Q: What does PBEsol+SOC give for ordered VI1.25Br0.75 [Cm, #8] (remark: not the ground state)?
A: The net magnetic moment is 1.0 μB per atom.

Q: What does SevenNet-0+D3(BJ) (machine-learned potential) give for Zr2SnS5Se [P3m1]?
A: The formation energy is -1.2 eV per atom.

Task: estimate the SCAN+rVV10 result for BrH2I3Tl2 [Fmm2, #42] (biaxially strained by +1% in the (001) plane, cell otherwise fixed).
Answer: computed smallest direct gap 2.093 eV

Task: estimate the PBEsol result for the zirconium gallium carbide Zr2GaC [R3m, #160].
Answer: resistivity at 300 K 28 μΩ cm

Q: What does r2SCAN give for B3CPt8 [P422, #89] (using the Fe8B3C cell parameters)?
A: The lowest optical phonon at the zone centre (negative if imaginary) is -161.6 cm⁻¹.

Q: What does PET-OMat-S (machine-learned potential) give for LiMoOsAl [F-43m] (+2.4% biaxial strain in the (001) plane, other dimensions held)?
A: The energy relative to the unstrained cell is 19.02 meV/atom and the mean in-plane stress, positive in tension is 8.665 GPa.

Task: estimate the PBEsol result for SSbZr2 [R3m, #160].
Answer: volume 20 Å³ per atom

Task: estimate the HSE12s result for ordered Zn0.25Cd0.5Hg0.25S0.75Se0.25 [Pm, #6].
Answer: computed band gap 1.5 eV

Q: What does PBEsol give for ordered HgS0.75Se0.25 [I4/mmm, #139] (using the Cd4S3Se cell parameters) (remark: without LO-TO splitting)?
A: The highest zone-center phonon frequency is 251 cm⁻¹.

Task: estimate the PBEsol result for PbSeSn2Te3Zn [Amm2, #38].
Answer: formation energy -0.3 eV per atom

Q: What does r2SCAN give for the strontium platinum silver germanide SrPtAgGe2 [I-4m2, #119]?
A: The elastic constant C33 is 127.2 GPa, the elastic constant C44 is 38.77 GPa, the Poisson's ratio (Hill average) is 0.320, the longitudinal speed of sound in a polycrystal is 3.881 km/s, the transverse speed of sound in a polycrystal is 1.998 km/s and the elastic Debye temperature is 243.2 K.

Q: What does LDA give for AsS3Sc4 [I4/mmm, #139]?
A: The formation energy is -2.1 eV per atom.

Q: What does SG4 give for the indium gallium sulfide InGa2S2 [R3m, #160]?
A: The volume is 20 Å³ per atom.

Q: What does r2SCAN give for φ-AgIn2 [I4/mcm, #140] (remark: without LO-TO splitting)?
A: The highest zone-center phonon frequency is 162 cm⁻¹.

Task: estimate the PBEsol result for CaCl3SbSr2 [P4/mmm, #123].
Answer: formation energy -1.9 eV per atom

Task: estimate the PBEsol result for CuCrSe2 [R3m].
Answer: density of states within about 0.2 eV of the Fermi level 0.176 states/eV per atom, mean Fermi velocity 1.893 10⁵ m/s, spin polarisation near the Fermi level 83.85 % and largest spin moment on one atom 2.888 μB